Calculations on an O atom (bonded to 2 Ga and 1 Zn; 2.24 Å from the defect) at interstitial H (charge +1; as a hydroxyl; nearest metals Ga at 2.4 Å, Zn at 2.7 Å, Zn at 2.9 Å, Zn at 2.9 Å and Ga at 3.1 Å) in a-InGaZnO4 at a low density of 5.24 g/cm³ with HSE06 on r2SCAN geometries (remark: such values missed their lab check; a learned potential made the glass) yield a quadrupole coupling C_Q of ¹⁷O of 3.89 MHz.